Computed values

crystal, symmetry, functional, result
monoclinic Cu3SnP7, P21/m, r²SCAN shifted to the HSE06 gap, refractive index at 589 nm (nearly perpendicular to the ab plane) 4.68; refractive index at 589 nm (at 8° from a) 4.86; refractive index at 589 nm (along b) 5.56
orthorhombic Ho2ZrS5, Pnma, r²SCAN shifted to the HSE06 gap, refractive index at 589 nm (along a) 3.03; refractive index at 589 nm (along b) 3.13; refractive index at 589 nm (along c) 3.03
monoclinic K3ErY2O6, C2/m, r²SCAN shifted to the HSE06 gap, refractive index at 589 nm (perpendicular to the ab plane) 1.77; refractive index at 589 nm (along a) 1.84; refractive index at 589 nm (along b) 1.84
rhombohedral Ca2YSbO6, R3, r²SCAN shifted to the HSE06 gap, refractive index at 589 nm (across c) 1.89; refractive index at 589 nm (along c) 1.87